Within r2SCAN+D4, the (100) Dy₃NSe₃ surface (space group Pnma) (remark: 4f levels left out) is found to have an ionization energy of 5.35 eV.
InBi₂S₄Cl (space group C2/m) was studied in r2SCAN+rVV10, where its cell volume per atom equals 23.2 A^3/atom.